First-principles data

transition-state theory on r²SCAN+rVV10 gives TiBr4 adsorbed on non-crystalline SiO$_{2}$ with 4.1 surface OH groups per square nanometer (1.45 nm² supercell) (remark: not checked against measurements; one patch of a glass that a learned potential made; the reference surface relaxed to a lower form; the slab has a lower form) a molecular desorption activation energy from the local Arrhenius slope at 250 °C of 0.66 eV, a log10 of the pre-exponential factor for molecular desorption in s⁻¹ at 250 °C of 17.4, a base-10 logarithm of the rate constant for desorption of the intact molecule in s⁻¹ at 150 °C of 9.6, a base-10 logarithm of the rate constant for desorption of the intact molecule in s⁻¹ at 250 °C of 11.1, a base-10 logarithm of the rate constant for desorption of the intact molecule in s⁻¹ at 350 °C of 12.1 and a base-10 logarithm of the rate constant for desorption of the intact molecule in s⁻¹ at 450 °C of 12.8.